- α-Co2Si, dilute-limit Ga incorporation: r²SCAN (remark: it replaces Si) dissolution energy at saturation 0.57 eV, misfit volume ΔV 2.8 Å³ per solute atom
- Mg1.857Mn0.143Si (Fm-3m), random alloy: r²SCAN E_form -0.18 eV per atom
- Cu4CdZnSn2S8 (P-42m), Cd vacancy, in the growth that favours it most: r²SCAN with HSE06 band edges (remark: further charges may be stable) energy of defect formation with the Fermi level at the gap centre 1.40 eV
- Zr5CN4 (R-3m), (10-110) face, top layer Zr5CN4, then Zr5CN4: r²SCAN electron work function 2.34 eV
- C11H11NO5Zn (P-1), (1 0 -2) face, top layer H (out of COH2), then CH2 (out of C5H3), a half-occupied layer of H, O (out of O2H), a half-occupied layer of H, OH (out of O2H), a half-occupied layer of H, N, C4H (out of C5H3), C, ZnCH, O, 3 C, COH (out of COH2) and H, from the bulk band edges: HSE CBM depth below vacuum 2.20 eV
- In2ZnTeSe3 (P1), F_Te: r²SCAN+rVV10 with HSE06 band edges ZPL energy for electron capture by the 0 charge state 0.92 eV, dFC (electron capture, initial charge state 0) 0.99 eV, avg. phonon energy (e⁻ capture at q = 0) 14 meV, lower limit of the Huang-Rhys parameter for electron capture at q = 0 71.1, classical NMP barrier (e⁻ capture, initial charge state 0) 0.00 eV
- akimotoite (MgSiO3) (R-3), self-trapped electron polaron: r²SCAN (remark: no self-trapped carrier was found) trapping energy 0.00 eV
- Zn2SiO4 phase III, Al_Si, at the chemical potential limit most favorable to the defect: r²SCAN with HSE06 band edges (remark: further charges may be stable) energy of defect formation with the Fermi level at the gap centre 1.65 eV
- GaP, Si hopping between interstitial positions, neutral: RPA+ on r²SCAN's orbitals ΔEm for three-dimensional migration 1.01 eV
- PdCrP (P-62m), (0001) face, top layer Cr3P, then Pd3P2 and, on the other side, top layer Pd3P2, then Cr3P: r²SCAN average surface energy 1.42 J/m², mean tensile surface stress averaged over in-plane directions 1.1 N/m
- VNb6Rb2Cl18 (R-3), (11-20) face, top layer a half-occupied layer of Cl, then 2 Cl, Cl, Nb, a half-occupied layer of Cl and NbCl: r²SCAN+U ESS − EV (filled surface states) 0.14 eV, isotropic part of the surface stress tensor (positive for tension) 0.3 N/m
- NiMg2O3 (Immm), (0 1 0) face, top layer NiMg2O3, then NiMg2O3: r²SCAN+U calculated band gap at the surface 3.04 eV
- Tb3ONSe2 (C2/m), O_Se, atomic position 4i: 0.21, 0, 0.15: r²SCAN with HSE06 band edges (remark: 4f levels left out) E(+1/0) - E_VBM 0.07 eV, E_CBM - E(+1/0) 2.87 eV
- MgO, diffusion of O-site F via O vacancies, +3 charge state: HSE (remark: The guest and the vacancy have formal charges of one sign, so they may repel, and be kept together only by the definition; this method missed its lab check) ΔEm for three-dimensional migration 1.52 eV
- PdCa2O4 (Pbam), V_Ca: HSE E(0/-1) - E_VBM 0.42 eV, E_CBM - E(0/-1) 2.02 eV, E(-1/-2) - E_VBM 0.97 eV, E_CBM - E(-1/-2) 1.47 eV
- monoclinic ZrO2 (P21/c), Ga_Zr-Ta_Zr: HSE total magnetic moment in charge state +1 1 Bohr magnetons, total magnetic moment in charge state 0 0 Bohr magnetons, total magnetic moment in charge state -1 1 Bohr magnetons
- Ruddlesden-Popper HfSr2O4, Al_Hf: r²SCAN with HSE06 band edges (remark: further charges may be stable; The perfect crystal gains by a distortion that a defect or a carrier set off in another calculation, so it is probably unstable at 0 K, and these numbers are for the undistorted form) number of unpaired electrons (q = 0) 1, number of unpaired electrons (q = -1) 0.00
- Cu2AgSbS4 (I-42m), W_Sb, at the chemical potential limit most favorable to the defect: r²SCAN with HSE06 band edges defect formation energy of the +1 charge state for EF at the valence band edge 0.40 eV, defect formation energy of the 0 charge state for EF at the valence band edge 1.11 eV
- HfGeO4 (I41/a), N on O's site: r²SCAN with HSE06 band edges (remark: further charges may be stable) number of unpaired electrons (q = +3) 0.00, number of unpaired electrons (q = +2) 1, number of unpaired electrons (q = 0) 1, number of unpaired electrons (q = -1) 0.00
- Au5Mn2 (C2/m), (1 0 0) face, top layer Au, then Au and Mn: r²SCAN surface energy γ 1.27 J/m²
- TmAcWO6 (P312), Mg on Ac's site: r²SCAN with HSE06 band edges ZPL energy for electron capture by the 0 charge state 3.55 eV, dFC (electron capture, initial charge state 0) 1.71 eV, avg. phonon energy (e⁻ capture at q = 0) 49 meV, lower limit of the Huang-Rhys parameter for electron capture at q = 0 34.9, classical NMP barrier (e⁻ capture, initial charge state 0) 0.50 eV, peak emission energy Eem for electron capture at charge 0 (if radiative) 1.84 eV
- zircon VScO4, antisite vanadium on the Sc sublattice: DD-RSH-CAM (remark: further charges may be stable) E(+2/+1) - E_VBM 1.04 eV, E_CBM - E(+2/+1) 4.60 eV, E(+1/0) - E_VBM 1.90 eV, E_CBM - E(+1/0) 3.74 eV
- SnCdCu2Te3S (Cm), V_Cu, at the chemical potential limit most favorable to the defect: r²SCAN+rVV10 with HSE06 band edges defect formation energy of the 0 charge state for EF at the valence band edge 0.57 eV, defect formation energy of the -1 charge state for EF at the valence band edge 0.60 eV
- monoclinic TiO, (0 0 1) face, top layer a half-occupied layer of O, then TiO: r²SCAN O surface-atom displacement along the outward normal, referenced to the slab center -0.25 Å